Calculations on FeCoNi2 (Pmm2) with MEAM (force field) yield a lowest q = 0 optical phonon frequency ν_opt (minus sign if imaginary) of 154.5 cm^-1.
With PET-OMat-S (machine-learned potential), we obtain for neutral interstitial Li in tetragonal lead titanium oxide (P4mm) (pure-element reservoirs, 30-atom supercell) (remark: doubtful: it relaxed to a cell whose proportions differ from the given one's by over 8%) a formation energy E_f of -0.53 eV.
With DFT-PBE, we obtain for a (100)-oriented surface of W2MoSi6 (C2/m) (15.7 Å slab) a surface formation energy of 2.42 J/m^2.
Calculations on a neutral N vacancy in Hf4CNS2 (P-3m1) (32-atom cell, from the pure elements) with DFT-PBE yield a formation energy E_f of 2.97 eV.
With HSE06@PBE, we obtain for Sb substituting for Zn (site 2 of 6) in Zn6S5Te (P3m1) (1 in 18) a calculated widest DOS gap near the Fermi level E_F of 1.018 eV, a calculated energy gap between occupied and unoccupied states of 1.018 eV, a net spin magnetisation per cell of 1 μB and a highest spin magnetic moment among all atomic sites of 0.261 μB.
Calculations on a (100)-oriented surface of Li3PSe4 (lithium tetraselenophosphate) (I-42m) (8.9 Å slab) with RPBE+D3 yield a CBM depth below vacuum of 4.04 eV.
With HSE06@PBE, we obtain for a (001)-oriented surface of ZnSeO4 (zinc selenate) (P2/c) (7.2 Å slab) (remark: doubtful: the cells may differ in a second way, such as a distortion that only some of them made, so their differences needn't come from the stated change) a calculated band gap of 3.94 eV.
Calculations on a neutral Ba vacancy in Ba2ScTaO6 (P4/mmm) (30-atom cell, from the pure elements) with DFT-r2SCAN yield a formation energy E_f of 9.14 eV.
Calculations on neutral interstitial H in θ-aluminium oxide (30-site supercell) with DFT-PBE yield a calculated widest DOS gap near the Fermi level E_F of 1.581 eV and a calculated energy gap between occupied and unoccupied states of 1.266 eV. Measurements on undoped Al2O3 (θ, C2/m) find a band gap of 7.4 eV.
With DFT-PBE, we obtain for a neutral In-on-As antisite (next to 2 Ga and 2 In) in In2GaAsSb2 (Pm) (24-site supercell) (remark: doubtful) a net spin magnetisation per cell of 0.217 μB and a highest spin magnetic moment among all atomic sites of 0.025 μB.
Calculations on a (110)-oriented surface of diamond cubic elemental silicon (Fd-3m) (H-terminated 13.6 Å slab) with DFT (LDA) yield a γ (relative to bulk and molecular H2) of -0.009 J/m^2.
With PET-MAD-S 1.6 (machine-learned potential), we obtain for a neutral vacant Ir site in Li2IrOsO6 (R-3) (pure-element reservoirs, 40-atom supercell) a formation energy E_f of 1.73 eV.
Calculations on BaSrHfSnO6 (P2/m) with DFT-r2SCAN yield an electron band mass of 0.37 m0.
Calculations on neutral interstitial H in t-tellurium (27-site supercell) with PBE+D3(BJ) yield a largest displacement magnitude among host-lattice atoms of 0.435 Å.
With DFT (LDA), we obtain for a (100) film of Mg2Ge3O8 (about 10 Å thick (on the ordered crystal's own axes), with Sn for the outermost Mg) a CBM depth below vacuum of 2.99 eV.
With DFT-PBE, we obtain for ordered HfZr1.5Ti0.5CN2 (Amm2) (remark: doubtful: the k-mesh, or the interpolation on it, may be too coarse) a DOS within ~0.4 eV of E_F of 0.292 states/eV per atom.
Calculations on a (10-11)-oriented surface of hexagonal GST-124 (R-3m) (11.2 Å slab) with DFT-PBEsol yield an E_vac − E_F of 4.85 eV.
With rev-vdW-DF2, we obtain for a sheet of ordered Sn0.5Ge0.5S (Pmc21) (1-layer-thick film) (remark: doubtful) an electron band mass of 1.08 m0.
Calculations on the (110) surface of Fe2RuPb (Fm-3m) (6.5 Å film) with DFT-PBE yield a DOS within ~0.2 eV of E_F of 1.146 states/eV per atom, a spin polarization ratio near the Fermi energy of -43.77 % and a highest spin magnetic moment among all atomic sites of 2.794 μB.
With PBE+D4, we obtain for a (001)-oriented surface of lautite (CuAsS) (Pnma) (5.4 Å slab) a DOS within ~0.2 eV of E_F of 0.297 states/eV per atom.
With PET-OMat-S (machine-learned potential), we obtain for a sheet of HfSTe (P3m1) (1 layer) (remark: doubtful: it includes the strain energy of another functional's geometry) a formation enthalpy of -1.19 eV per atom.
With DFT-PBEsol, we obtain for a (100)-oriented surface of monoclinic InGaO3 (C2/m) (6.4 Å slab) a calculated band gap of 1.94 eV. In the lab, bulk InGaO3 (β-Ga2O3 type, C2/m) shows a band gap of 3.3 eV (approximate).
With DFT (LDA), we obtain for NbP (niobium monophosphide) (I41md) an atomic volume of 15.3 Å^3/atom.
Calculations on Mn incorporated on the Ga sublattice (site 2 of 3) in ordered In0.25Ga0.75N (P3m1) (x_Mn = 8.33%) with DFT-PBEsol yield a net spin magnetisation per cell of 4 μB and a highest spin magnetic moment among all atomic sites of 3.465 μB.